DFT results

1. C17H17ClN2O [P-1]: r2SCAN+rVV10 electron mass (at 13° from [111]) 5.3 m_e, electron mass (at 29° from [10−1]) 10 m_e, electron mass (at 23° from [1−10]) 32 m_e
2. Ag2Zr(BO3)2 [C2/m, monoclinic]: r2SCAN electron mass (at 5° from c) 0.41 m_e, electron mass (along b) 0.42 m_e, electron mass (at 5° from the normal to the bc plane) 0.54 m_e
3. Co(VO)2(PO4)2·4H2O [P-1, triclinic]: r2SCAN+U electron mass (at 3° from the normal to the ab plane) 19 m_e, electron mass (at 3° from [110]) 26 m_e
4. K3PdSc2O6 [C2/m, monoclinic]: r2SCAN electron mass (along a) 12 m_e, electron mass (along b) 20 m_e
5. C10H14CdN4O4 [P-1]: r2SCAN+rVV10 electron mass (at 4° from a) 2.3 m_e, electron mass (at 17° from b) 5.7 m_e, electron mass (at 7° from the normal to the ab plane) 20 m_e
6. BaPtO3 [P63cm, hexagonal]: r2SCAN electron mass (in the ab plane) 4.8 m_e, electron mass (along c) 1.1 m_e
7. SrCa2ZnF8 [P2/m, monoclinic]: r2SCAN electron mass (at 17° from the normal to the ab plane) 0.59 m_e, electron mass (at 17° from a) 0.64 m_e, electron mass (along b) 0.65 m_e
8. paulmooreite (Pb2As2O5): r2SCAN electron mass (at 14° from c) 1.1 m_e, electron mass (along b) 1.4 m_e, electron mass (at 14° from the normal to the bc plane) 2.8 m_e